Task: estimate the PBEsol result for a neutral Mn antisite on the Mg site in a sheet of Cl6 Mg2 Mn1 (cell size N_atoms = 27).
Answer: E_vac − E_VBM 6.22 eV